Simulation summary

When Ni2Mn in P-3m1 is calculated with PBEsol+SOC (remark: not the ground state), the total magnetic moment per atom is 1.08 μ_B/atom.
We ran BEEF-vdW on In$_2$AgNi$_2$Co$_3$ in No. 160 and found that its total magnetic moment per atom is 0.61 μ_B/atom.
We ran MGGAC on Fe$_4$MnV$_5$ in No. 123 (remark: doubtful) and found that its total magnetic moment per atom is 0.33 μ_B/atom.
We ran r2SCAN on MoTl$_4$S$_4$ in No. 215 (remark: doubtful) and found that its total magnetic moment per atom is 0.22 μ_B/atom.
We ran PBEsol on MnCr$_4$AgSe$_8$ in No. 216 (biaxially strained by -0.8% in the (001) plane) and found that its total magnetic moment per atom is 1.14 μ_B/atom.
We ran r2SCAN+SOC on LuFeSi in P-62m and found that its total magnetic moment per atom is 0.84 μ_B/atom.
We ran BEEF-vdW on Al$_6$In$_2$Mn in No. 190 and found that its total magnetic moment per atom is 0.34 μ_B/atom.
We ran BEEF-vdW on Ni$_2$Pd$_3$Fe$_3$ in No. 47 and found that its total magnetic moment per atom is 1.37 μ_B/atom.
When CoFeC in No. 10 (AFM ↑↓↑↓) is calculated with WC, the total magnetic moment per atom is 0.00 μ_B/atom.
We ran vdW-DF-C09 on NiCrF5 in C2/c and found that its total magnetic moment per atom is 0.70 μ_B/atom.
When ScMn2P2 in I4/mmm is calculated with optPBE-vdW, the total magnetic moment per atom is 0.30 μ_B/atom.
When Au$_5$Mn$_3$ in No. 65 (at 6 GPa) is calculated with r2SCAN+rVV10, the total magnetic moment per atom is 1.63 μ_B/atom.